First-principles data

YCoRu in Imma | r2SCAN | compression modulus 134 GPa
Cu7Co17O32 in P-4m2 | r2SCAN+U | compression modulus 211 GPa